DFT results

Formula, Symmetry, System, Method, Result
Ta2CN, "P4/mmm, No. 123", (2 1 0)-oriented surface, r²SCAN, surface formation energy 1.89 J/m2
CdCu2SiTeSe3, "Cm, No. 8", -, HSE, magnetic moment per atom 0.00 Bohr magnetons per atom